Comparing methods with experiment: density

Sr3MgNb2O9 (P-3m1)
- calculated, GGA-PBE: 5.19 g/cm³
- calculated, r2SCAN meta-GGA: 5.32 g/cm³
- experiment: 5.378 g/cm³ (hexagonal perovskite, ceramic, X-ray density)

stannite Cu2CdSnS4
- calculated, HSE06 hybrid DFT: 4.691 g/cm³
- calculated, GGA-PBE: 4.621 g/cm³
- calculated, GGA-PBEsol: 4.866 g/cm³
- experiment: 4.77 g/cm³ (tetragonal, calculated from X-ray cell)
- experiment: 4.778 g/cm³ (stannite, 300 K, X-ray)

orthorhombic Ba(H2PO4)2
- calculated, r2SCAN meta-GGA: 3.2 g/cm³
- experiment: 3.21 g/cm³ (orthorhombic, single crystal)

Cd2P2Se6 (R-3)
- calculated, r2SCAN meta-GGA: 4.81 g/cm³
- calculated, vdW-DF-cx: 5.23 g/cm³
- calculated, r2SCAN+D4: 5.04 g/cm³
- experiment: 5.12 g/cm³ (rhombohedral, experimental density)
- experiment: 5.2 g/cm³ (rhombohedral, calculated from X-ray cell)
- experiment: 5.03 g/cm³ (rhombohedral, experimental density)

hcp Sc (P63/mmc)
- calculated, GGA-PBE: 3.03 g/cm³
- calculated, DFT-LDA: 3.311 g/cm³
- calculated, GGA-PBEsol: 3.158 g/cm³
- experiment: 3 g/cm³ (298 K)
- experiment: 2.989 g/cm³ (hexagonal)

Ca2SiO4 (P63mc)
- calculated, GGA-PBEsol: 2.979 g/cm³
- calculated, r2SCAN meta-GGA: 2.958 g/cm³
- experiment: 3.053 g/cm³ (α, single crystal, single-crystal diffraction)

KClO4 (Pnma)
- calculated, GGA-PBE: 2.36 g/cm³
- calculated, GGA-PBEsol: 2.538 g/cm³
- calculated, r2SCAN meta-GGA: 2.57 g/cm³
- experiment: 2.5298 g/cm³ (orthorhombic, 298 K)
- experiment: 2.524 g/cm³ (orthorhombic, 284 K, listed as specific gravity)
- experiment: 2.52 g/cm³ (orthorhombic)
- experiment: 2.527 g/cm³ (291 K)

monocelsian (BaAl2Si2O8)
- calculated, r2SCAN meta-GGA: 3.37 g/cm³
- calculated, HSE06 hybrid DFT: 3.36 g/cm³
- calculated, GGA-PBEsol: 3.38 g/cm³
- experiment: 3.37 g/cm³ (celsian, from specific gravity)
- experiment: 3.4 g/cm³ (celsian, specific gravity)
- experiment: 3.3 g/cm³ (celsian)

pucherite (BiVO4)
- calculated, HSE06 hybrid DFT: 6.671 g/cm³
- calculated, GGA-PBE: 6.506 g/cm³
- calculated, r2SCAN meta-GGA: 6.74 g/cm³
- experiment: 6.69 g/cm³ (pucherite)

CsCdInTe3 (C2/c)
- calculated, r2SCAN+rVV10: 5.12 g/cm³
- experiment: 5.195 g/cm³ (monoclinic)

BiB3O6 (C2)
- calculated, r2SCAN+rVV10: 5.18 g/cm³
- experiment: 4.896 g/cm³
- experiment: 4.8969 g/cm³ (single crystal)

hexagonal CuSe
- calculated, DFT-LDA: 6.282 g/cm³
- calculated, r2SCAN meta-GGA: 5.95 g/cm³
- calculated, GGA-PBEsol: 6.083 g/cm³
- experiment: 6.122 g/cm³ (klockmannite, 298 K, X-ray density)

Na3Mg(CO3)(PO4) (P21/m)
- calculated, PBE0: 2.73 g/cm³
- calculated, r2SCAN meta-GGA: 2.77 g/cm³
- calculated, r2SCAN+U: 2.77 g/cm³
- experiment: 2.734 g/cm³ (bradleyite)

triclinic TlSbS2
- calculated, GGA-PBE: 5.5 g/cm³
- calculated, r2SCAN meta-GGA: 5.79 g/cm³
- calculated, HSE06 hybrid DFT: 5.637 g/cm³
- experiment: 5.79 g/cm³ (weissbergite)
- experiment: 6.1 g/cm³ (weissbergite, X-ray)

α-SnSe (Pnma)
- calculated, HSE06 hybrid DFT: 5.89 g/cm³
- calculated, GGA-PBE: 5.8 g/cm³
- calculated, vdW-DF-cx: 6.26 g/cm³
- experiment: 6.174 g/cm³ (orthorhombic)
- experiment: 6.18 g/cm³ (orthorhombic)
- experiment: 6.179 g/cm³ (273 K)

VOBr (Pmmn)
- calculated, r2SCAN+rVV10: 4.54 g/cm³
- calculated, GGA-PBE: 3.96 g/cm³
- calculated, r2SCAN meta-GGA: 4.36 g/cm³
- experiment: 4.53 g/cm³ (X-ray density)